When wurtzite magnesium sulfide (P6₃mc) is calculated with MS1, the energy relative to the zinc blende structure is -8.01 meV/atom.
When CoN (P-6m2) is calculated with RPA@r2SCAN, the energy relative to the zinc blende structure is 326.9 meV/atom.